DFT results

When HgGa₂Te₄ in I-4, no. 82 is calculated with GLLB-SC, the computed electronic band gap is 1.2 eV.
We ran GFN1-xTB (tight binding) on SnSi₅C₆ in P3m1, no. 156 (under biaxial strain of -1.6% in the (0001) plane) and found that its computed electronic band gap is 1.7 eV.